Calculated properties

* hexagonal AuHf2C (P6_3/mmc): DFT (r2SCAN) interband contribution to ε_2 at 3 eV 12, interband contribution to ε_2 at 5 eV 6.9
* Rb2CuMgF6 (P4/mmm): DFT (r2SCAN) μ_0M 0.086 T, spin polarization P at the Fermi energy -100 %
* TiRuAs (Ima2): DFT (r2SCAN) plasma frequency 1.61 eV, Fermi-surface rms average of v_F 1.72 ×10⁵ m/s, interconnect figure of merit ρλ 37.5 ×10⁻¹⁶ Ω m², minimum plasma frequency 1.22 eV, Drude plasma energy (maximum over directions) 2.15 eV, resistivity scaling figure of merit ρλ for the best axis 21.2 ×10⁻¹⁶ Ω m²
* hexagonal Ni5Pr (P6/mmm): DFT (r2SCAN) Pr-5d N(E_F) per eV per Pr atom 0.28, Ni-3d N(E_F) per eV per Ni atom 0.69
* cubic AuFe4Hf (F-43m): DFT (r2SCAN) color coordinate L* 82, a* (CIELAB colour) -1, CIE b* 7, C* 7
* trigonal SnCrSbO6 (P-31c): r2SCAN+U shortest Cr–O distance 1.98 angstrom, shortest Sb–O distance 1.98 angstrom, shortest Sn–O distance 2.09 angstrom
* orthorhombic Ir2Ni3Fe3 (Immm): r2SCAN + SOC magnetocrystalline anisotropy energy per unit volume 5.84 MJ/m³, magnetocrystalline anisotropy energy 0.59 meV per magnetic atom
* tetragonal AgCuPd2 (P4/mmm): DFT (r2SCAN) formation enthalpy -0.09 eV atom⁻¹
* triclinic C22H28MgN2O10 (P-1): r2SCAN+rVV10 oxygen 2p occupation number per atom 4.9, centre of gravity of the occupied O 2p states with respect to the top of the valence band -3.50 eV
* monoclinic Pb2CaO2Cl2 (C2/m): r2SCAN+rVV10 shifted to the HSE06 gap direct absorption edge (α = 1 μm⁻¹) 3.56 eV, calculated absorption onset relative to the band gap 0.11 eV, direct absorption edge (α = 10 μm⁻¹) 4.77 eV, coefficient of direct absorption for 589 nm light 0.00 per μm, ideal solar conversion efficiency of a 0.5 micron thick PV cell without phonon-assisted absorption 1.0 %
* monoclinic Bi2GaMg3 (C2/m): r2SCAN+rVV10 gallium 4s occupation number per atom 1.7, Ga 4s-band center vs. E_F (occupied states) -5.42 eV, gallium 4p occupation number per atom 2.5, bismuth 6s occupation number per atom 1.9, Bi 6s-band center vs. E_F (occupied states) -11.01 eV, bismuth 6p occupation number per atom 4.3
* orthorhombic TaTiKO5 (Pnma): DFT (r2SCAN) K-site V_zz -1.35 ×10²¹ V/m², η_Q(K) 0.69, magnitude of e²qQ/h at the K site 1.97 MHz, max. NQR freq. (K) 1.06 MHz, Ti-site V_zz 0.94 ×10²¹ V/m², η_Q(Ti) 0.98
* Na2BiPaO6 (R3): hybrid DFT (HSE06) calculated E_g 3.15 eV
* orthorhombic Fe5MoTa6 (Cmmm): DFT (r2SCAN) tantalum 5d occupation number per atom 4.0, Ta 5d-band center vs. E_F (occupied states) -2.73 eV, molybdenum 4d occupation number per atom 5.5, Mo 4d-band center vs. E_F (occupied states) -2.52 eV, iron 3d occupation number per atom 6.8, Fe 3d-band center vs. E_F (occupied states) -2.17 eV
* rutile-type zinc(II) fluoride: r2SCAN shifted to the HSE06 gap direct absorption edge (α = 1 μm⁻¹) 7.21 eV, calculated absorption onset relative to the band gap 1.05 eV, direct absorption edge (α = 10 μm⁻¹) 8.09 eV, coefficient of direct absorption for 589 nm light 0.00 per μm, ideal solar conversion efficiency of a 0.5 micron thick PV cell without phonon-assisted absorption 0.0 %
* cubic Tl3Lu (Pm-3m): DFT (r2SCAN) free-carrier plasma energy without interband screening 6.96 eV, lowest volume plasmon energy E_p 11.13 eV, −Re(ε)/Im(ε) at a wavelength of 633 nm 1.4, percentage of solar radiation absorbed by an opaque slab 22 %, luminous transmittance T_lum for a 10 nm thin film 25 %, mean imaginary dielectric constant ε₂ due to interband transitions at wavelengths of 800 to 2500 nm 52
* Mg2Ga3Al2 (P-1): DFT (r2SCAN) rigidity modulus 13.1 GPa, Young modulus 36.6 GPa, Poisson's ratio (μ) 0.40, mass density 4.07 g cm⁻³, hydrostatic bulk modulus 59.9 GPa, universal elastic anisotropy index 3.3
* monoclinic Tb(SO4)F·H2O (P2_1/c): DFT (r2SCAN) elastic constant C46 -9.8 GPa
* monoclinic EuFr2P2O7 (C2/c): hybrid DFT (HSE06) calculated E_g 2.60 eV
* tetragonal Au3CuSr2Sb4 (P-4m2): r2SCAN+rVV10 interband contribution to ε_2 at 0.5 eV 34, interband contribution to ε_2 at 0.75 eV 21, interband contribution to ε_2 at 1 eV 12, interband contribution to ε_2 at 1.25 eV 7.8, interband contribution to ε_2 at 1.5 eV 6.8, interband contribution to ε_2 at 2 eV 18
* cubic ZnPtCoZr (F-43m): DFT (r2SCAN) plasma frequency 3.67 eV, Fermi-surface rms average of v_F 5.10 ×10⁵ m/s, interconnect figure of merit ρλ 19.3 ×10⁻¹⁶ Ω m²
* rhombohedral Ga4Pd2RuCa (R-3m): DFT (r2SCAN) formation enthalpy -0.55 eV atom⁻¹
* orthorhombic Ir2MoTi3 (Cmmm): DFT (r2SCAN) absorption cross section per unit volume of a small sphere in water from 400 to 700 nm 9.5 μm²/μm³, absorption cross section per unit volume of a small sphere in water from 700 to 1350 nm 2.5 μm²/μm³
* hexagonal CuPdLa2Ge2 (P-6m2): DFT (r2SCAN) free-carrier plasma energy without interband screening 2.96 eV, minimum Drude plasma frequency over polarization directions 0.87 eV, lowest volume plasmon energy E_p 12.79 eV, −Re(ε)/Im(ε) at a wavelength of 633 nm 0.38, percentage of solar radiation absorbed by an opaque slab 47 %, luminous transmittance T_lum for a 10 nm thin film 48 %
* orthorhombic Zn3PdTi2 (Fmmm): DFT (r2SCAN) calculated E_g 0.00 eV
* ScPt2Al (Pmmm): DFT (r2SCAN) spectral extent of optical hyperbolicity 0.00 eV, mean imaginary dielectric constant ε₂ due to interband transitions at wavelengths of 800 to 2500 nm 21
* V2Os2Al (I4/mmm): DFT (r2SCAN) absorption cross section per unit volume of a small sphere in water from 400 to 700 nm 5.4 μm²/μm³, absorption cross section per unit volume of a small sphere in water from 700 to 1350 nm 2.3 μm²/μm³
* tetragonal Ga2CuRhLa (P4/nmm): DFT (r2SCAN) formation enthalpy -0.65 eV atom⁻¹
* ZrW5Mo6 (Immm): DFT (r2SCAN) B_0 269 GPa
* monoclinic TmPm2Na3Se6 (C2/m): r2SCAN+rVV10 shortest Tm–Se distance 2.84 angstrom, shortest Pm–Se distance 2.92 angstrom, shortest Na–Se distance 2.98 angstrom
* orthorhombic ReMg3N4 (Pmn2_1): hybrid DFT (HSE06) calculated E_g 0.95 eV
* Rh5Pt7 (C2/m): DFT (r2SCAN) magnetic moment per atom 0.51 μB per atom